At the r²SCAN level, Ba2PdO2F2 (space group I4/mmm) shows a shear modulus of 40 GPa and an elastic modulus of 104 GPa.
According to r²SCAN, AgCuSb2Se4 (space group P21/c) has a shear modulus of 16 GPa and an elastic modulus of 42 GPa.
According to r²SCAN, tetragonal Hg2SiSe4 (space group P-42m) has a shear modulus of 16 GPa and an elastic modulus of 41 GPa.
At the r2SCAN+U level, rhombohedral BiCuO2 (space group R-3m) shows a shear modulus of 21 GPa and an elastic modulus of 59 GPa.
At the r²SCAN level, rhombohedral GaSiPN4 (space group R3) shows a shear modulus of 113 GPa and an elastic modulus of 292 GPa.
At the GGA-PBEsol level, orthorhombic LaTe2S (space group Cmcm) shows a shear modulus of 25 GPa and an elastic modulus of 62 GPa.
At the r2SCAN+rVV10 level, orthorhombic GeSb2O5 (space group Cmc21) shows a shear modulus of 20 GPa and an elastic modulus of 53 GPa.
According to r²SCAN, hexagonal LaMg3Pd2 (space group P6/mmm) has a shear modulus of 28 GPa and an elastic modulus of 75 GPa.
According to r²SCAN, orthorhombic Hf4Si3AsTe4 (space group Pmm2) has a shear modulus of 31 GPa and an elastic modulus of 73 GPa.
According to r²SCAN, orthorhombic calcium metaborate (space group Pbcn) has a shear modulus of 41 GPa and an elastic modulus of 106 GPa.
At the r2SCAN+rVV10 level, Li2RhIr (space group P-6m2) shows a shear modulus of 60 GPa and an elastic modulus of 158 GPa.
At the r²SCAN level, Ca3Y2Te2SeS2 (space group R3m) shows a shear modulus of 37 GPa and an elastic modulus of 93 GPa.
According to r2SCAN+rVV10, rhombohedral AlGeTe (space group R-3m) has a shear modulus of 21 GPa and an elastic modulus of 52 GPa.
According to r²SCAN, trigonal MgAs2O6 (space group P-31m) has a shear modulus of 91 GPa and an elastic modulus of 228 GPa.
At the r²SCAN level, monoclinic Li3Ti5O8 (space group C2) shows a shear modulus of 111 GPa and an elastic modulus of 280 GPa.
According to r²SCAN, orthorhombic BaAu2SiS4 (space group I222) has a shear modulus of 12 GPa and an elastic modulus of 32 GPa.
At the r²SCAN level, HfTi3RhIr3GeSb3 (space group R3m) shows a shear modulus of 56 GPa and an elastic modulus of 151 GPa.
According to r2SCAN+U, 2H-CuScO2 (space group P63/mmc) has a shear modulus of 47 GPa and an elastic modulus of 128 GPa.
According to r2SCAN+rVV10, KNbTe2 (space group P31m) has a shear modulus of 26 GPa and an elastic modulus of 65 GPa.
At the r²SCAN level, tetragonal AgIn2AsS2 (space group P-4m2) shows a shear modulus of 19 GPa and an elastic modulus of 51 GPa.
At the r²SCAN level, rhombohedral Sc2Tc3Ni (space group R-3m) shows a shear modulus of 63 GPa and an elastic modulus of 169 GPa.
At the r2SCAN+rVV10 level, CuGa3As2Te2 (space group P-4m2) shows a shear modulus of 36 GPa and an elastic modulus of 91 GPa.
According to r²SCAN, rhombohedral Tm5Lu3O12 (space group R-3) has a shear modulus of 75 GPa and an elastic modulus of 195 GPa.
According to r²SCAN, spinel manganese thiochromite has a shear modulus of 37 GPa and an elastic modulus of 97 GPa.